{"compound": "O vacancy with added 2 H near the interface of amorphous Al2O3 on SnO(001)", "system": "2.7 Å into the SnO from interface 1", "method": "r2SCAN+rVV10", "remark": "one site in one model; includes a wider rearrangement of the stack; a lower state of another sort isn't counted; the passivant doesn't stay bonded at the defect; not checked against measurements", "binding energy (positive if bound) relative to 2 separate atoms of interstitial H 5.3 Å into the SnO (Fermi level at the VBM of SnO) [eV]": 1.99, "binding energy (positive if bound) relative to 2 separate atoms of interstitial H 5.3 Å into the SnO (Fermi level at mid-gap of SnO) [eV]": 1.99, "binding energy (positive if bound) relative to 2 separate atoms of interstitial H 5.3 Å into the SnO (Fermi level at the CBM of SnO) [eV]": 1.99}